Calculated properties

Task: estimate the HSEsol result for AuAg2Pt3Mg6Ba3 [Fmm2] (remark: doubtful: it includes the strain energy of another functional's geometry).
Answer: alloy formation enthalpy from the I4mm parent compounds BaMg2PtAu and BaMg2PtAg 0.139 meV/atom

Task: estimate the HSEsol result for Au2AgPt3Mg6Ba3 [Fmm2] (remark: doubtful: it includes the strain energy of another functional's geometry).
Answer: alloy formation enthalpy from the I4mm parent compounds BaMg2PtAu and BaMg2PtAg 0.099 meV/atom